Calculated properties

Formula, Case, Functional, Remark, Shift of the vacuum level by the adsorbate (relative to the adsorbate-free surface) [eV]
α-cristobalite SiO2(101) with 4.9 single silanols per nm², "adsorbed product of the step O-MoCl2(OH)2* + H2O → O-MoCl(OH)3* + HCl (earlier: MoCl5 binds at O-H and loses Cl as HCl, then H2O replaces the grafted group's Cl with OH, releasing HCl (twice)), coverage 0.61 per nm²", r2SCAN on r2SCAN+rVV10 geometries, the product may have lower forms, 0.38